Computed values

formula & symmetry & method & average volume of strontium atoms by Bader partitioning [Å^3] & average volume of beryllium atoms by Bader partitioning [Å^3] & average volume of arsenic atoms by Bader partitioning [Å^3] & average volume of hydrogen atoms by Bader partitioning [Å^3] \\
\hline
BeSrAsH & P3m1 & r²SCAN & 17.9 & 2.9 & 35.6 & 9.1 \\